{"formula": "NbLuSe4", "sg": "C2/c, monoclinic", "xc": "MGGAC", "calculated bandgap energy [eV]": 0.26}
{"formula": "Zn5NiPdSr", "sg": "Imm2, orthorhombic", "xc": "LDA", "calculated bandgap energy [eV]": 0.00}
{"formula": "magnesium orthostannate", "sg": "C2/m, monoclinic", "case": "+0.75% [100] uniaxial strain", "xc": "r2SCAN", "calculated bandgap energy [eV]": 3.17}
{"formula": "Hg4SrGe3", "sg": "P4/mmm, tetragonal", "xc": "r2SCAN+D3(BJ)", "calculated bandgap energy [eV]": 0.00}